DFT results

| formula | space group | method | calculated band gap [eV] | experiment |
|---|---|---|---|---|
| Zn₂CdMg₂S₅ | I4̄m2 | GW (G0W0 from r2SCAN) | 3.90 | - |
| Ge₇Si₉ | P1 | r2SCAN | 0.68 | - |
| UScS₃ | Cmcm | HSE06 | 0.16 | - |
| CAs2O5 | P1 | HSE06 | 5.36 | - |
| C₁₆H₁₄N₂O₄ | P1̄ | HSE06 | 3.53 | - |
| MgCuNa₂F₆ | P2₁/c | HSE06 | 4.39 | - |
| cuspidine (Ca₄Si₂O₇F₂) | - | HSE06 | 6.45 | - |
| Ni₂ZnSrF₈ | Cmmm | HSE06 | 6.24 | - |
| rock-salt BiLa | - | HSE06 | 0.00 | band gap = 0 eV (NaCl type, a metal, no gap) |
| CrMnNaCl₆ | P3̄1c | HSE06 | 3.32 | - |
| BiGdCa₂O₆ | R3 | HSE06 | 3.59 | - |
| Cu2MnSiSe4 | I-42m | HSE06 | 1.99 | - |